{"compound": "gas-phase dissociation IrCp(CO)(CNMe) → Ir(CO)(CNMe) + Cp", "system": "CNMe: methyl isocyanide", "method": "r²SCAN-D4//ωB97X-D3(BJ)", "remark": "not checked against measurements", "BDE(0 K) [eV]": 3.79}
{"compound": "gas-phase dissociation InMe2(vinyl) → InMe2 + C2H3", "method": "B2GP-PLYP-D3(BJ)//ωB97X-D3(BJ)", "remark": "not checked against measurements", "BDE(0 K) [eV]": 3.07}
{"compound": "gas-phase dissociation MoCpH(CO)3 → MoCpH(CO)2 + CO", "method": "ωB97M-V//ωB97X-D3(BJ)", "remark": "not checked against measurements; far from the other functionals; a ground state's spin is unsure", "BDE(0 K) [eV]": 2.05}
{"compound": "gas-phase dissociation Ta(OMe)2 → Ta(OMe) + OCH3", "method": "B2GP-PLYP-D3(BJ)//ωB97X-D3(BJ)", "remark": "not checked against measurements; a ground state's spin is unsure; spin-contaminated", "BDE(0 K) [eV]": 5.67}